Computed values

the gas-phase abstraction Ru(MeCp)2 + Cl → Ru(cyclo[C(CH2)CHCHCHCH])(MeCp) + HCl
functional: ωB97X-D3(BJ)
Hirshfeld atomic charge of ruthenium in product 1: 0.30 e
Cl-H bond length in the second product (bond formed by the reaction): 1.28 Å
second-product Mayer bond order for the newly created Cl–H bond: 0.99
Hirshfeld charge on Cl in the second product: -0.13 e